Sr2AgGaO4 (P4/mmm) by GGA-PBE → mean electron mass 0.28 electron masses
ordered Ge0.5Si0.5O2 (#4) by DFT-LDA → mean electron mass 0.53 electron masses
Ba4GeSeTe4 (#160) by GGA-PBE → mean electron mass 0.37 electron masses
PbF2 (Fm-3m), at 2.5 GPa by GLLB-SC → mean electron mass 0.74 electron masses
ordered Hf0.75Zr0.25O2 (#2) by revPBE → mean electron mass 0.95 electron masses
La2YScO6 (#156) by vdW-DF → mean electron mass 1.43 electron masses
LaAgHf2O6 (#123) by SCAN → mean electron mass 0.47 electron masses
Mg5ZnS6 (C2/m), -2% uniaxial strain along [100] by GGA-PBEsol → mean electron mass 0.38 electron masses
ordered Cd0.75Zn0.25Se (#156) by PW91 → mean electron mass 0.07 electron masses
NaAu3O2 (#164) by GGA-PBE (remark: doubtful) → mean electron mass 0.88 electron masses
Sr2HfSnO6 (#225), external pressure of 2 GPa by GGA-PBE → mean electron mass 0.34 electron masses
NaCl-type KBr by PBE+D3(BJ)+SOC → mean electron mass 0.39 electron masses [experimental value: electron mass = 0.7 m_e (polaron, cyclotron resonance)]
PbTiO3 (#38) by DFT-LDA → mean electron mass 0.77 electron masses
La2LuAlO6 (P4/mmm) by GGA-PBEsol → mean electron mass 0.59 electron masses
ordered WS1.25Te0.75 (#6) by PBE+D3(BJ) (remark: doubtful) → mean electron mass 0.77 electron masses
NaLiSb2F12 (#166) by GGA-PBE → mean electron mass 0.98 electron masses